DFT results

Within rev-vdW-DF2//r²SCAN+rVV10, the ligand transfer F* + SiCl4 → Cl* + SiFCl3, which hands Cl to a top In atom (originally bonded to 6 F; already with 1 Cl in place of as many F) on InF3(01-12) (1.17 nm² cell) (remark: not checked against measurements) is found to have an adsorption energy of the reactant in the initial state, negative when bound of -0.36 eV and a ΔE (separated reactants → separated products, most stable surface structure found) of -0.52 eV.
the aqueous cleavage of the Si-O bond of Si(OSiH3)(CH3)2-OSiH3 (a cluster model of a low-k organosilicate) by H2F3⁻ (3 further explicit waters, etchant at 1 mol/L, associative path) was studied in ωB97M-V/SMD//B3LYP-D4 (remark: this method missed its lab check; the change with temperature is unreliable; a lower path may exist), where its overall free-energy barrier ΔG‡ (80 °C, largest climb from the reactants or any earlier minimum) equals 77.3 kJ/mol and its log10 k (Eyring, per bond, k in s⁻¹, 80 °C, 1 M etchant) equals 1.4.
Within r2SCAN, B_{C}-H_{i} in 3C-SiC [F-43m] (3C polytype, charge 0, C2v symmetry, local vibrational mode: the highest of 3, mainly a stretch of B-H) is found to have a 1D anharmonic fundamental frequency along this mode of 2483 cm⁻¹, an anharmonic v = 0 → 2 transition wavenumber of 4868 cm⁻¹, an anharmonic fundamental ν01 after H → D isotopic substitution of 1848 cm⁻¹, a frequency ratio r = ω_H/ωD including anharmonicity of 1.343 and a relative frequency shift due to anharmonicity Δν_anh/ν_harm of -3.9 %.
CH3CNHCH(ads) → CH3CNCH(ads) + H(ads) on CoSi2(110) with mixed Co/Si termination was studied in rev-vdW-DF2 (remark: this method missed its lab check), where its forward barrier Ea,fwd, referenced to the adsorbed reactant equals 1.31 eV.